When Ca3B7C13 in No. 25 (spin-orbit: if heavy) is calculated with linear response in r²SCAN, the λ_e-ph is 0.84.
When CaDyTiNbO4N2 in Pm is calculated with Meep, on r²SCAN with the gap of HSE06, the wire grid polarizer contrast ratio at 193 nm is 42.5 dB and the wire grid polarizer transmission (193 nm) is 28 %.
When the LiCaCuSiS4(101) surface in No. 14 is calculated with r²SCAN, the specific surface energy is 0.38 J/m2.
We ran HSE06 on ZnGeN2 in No. 115 (temperature: 300, grain: 20) and found that its κ_ph at 300 K along the most thermally conductive direction, from the BTE at the HSE06 level is 81.97 W/(m·K), its mean phonon thermal conductivity κ_ph at 300 K for isotopically pure material (Boltzmann transport, HSE06) is 90.33 W/(m·K), its fractional four-phonon scattering rate Γ_4/Γ_tot of heat-carrying phonons at 300 K from the HSE06 Boltzmann transport equation (BTE) is 3.2 %, its thermal-conductivity-weighted median phonon mean free path at 300 K from HSE06 BTE calculations is 271.4 nm, its lattice thermal conductivity κ_a at 300 K (Boltzmann transport, HSE06 hybrid functional) is 81.97 W/(m·K) and its κ_ph,b (300 K, HSE06 BTE) is 81.97 W/(m·K).
When Co7As in No. 225 is calculated with r²SCAN, the volume is 11.2 Å^3/atom.
When Lu2IBr5 in F222 is calculated with DD-r²SCANH with spin-orbit coupling, the calculated energy gap is 6.45 eV.
When LiPd2Al4 in No. 160 is calculated with r²SCAN, the plasma frequency anisotropy ω_p,mid/ω_p,max along the principal axes is 1, the solar absorptance of a flat surface is 33 %, the visible light transmittance of a film 10 nm thick is 31 %, the plasmonic quality factor −ε_1/ε_2 at 800 nm is 0.99, the 800 nm reflectivity is 69 % and the polarization-dependent reflectance difference (800 nm) is 9 points.
When CaB4 in Pnma is calculated with r²SCAN, the volume is 9.8 Å^3/atom.
When Cu7MgGe8O24 in No. 10 (temperature: 300) is calculated with Boltzmann equation in r²SCAN, the mean relative spectral width of the phonon modes at 300 K from Boltzmann transport theory at the r²SCAN level is 7.76 % and the r2SCAN BTE coherent share of κ_lat at 300 K is 25.81 %.
We ran r²SCAN+rVV10 on the InAlAs2(10-11) surface in No. 160 and found that its specific surface energy is 0.99 J/m2.
When YMg5Pd in No. 63 is calculated with r²SCAN, the calculated energy gap is 0.00 eV.
When NiCu2Al6 in No. 139 is calculated with r²SCAN, the E_form is -0.30 eV per atom.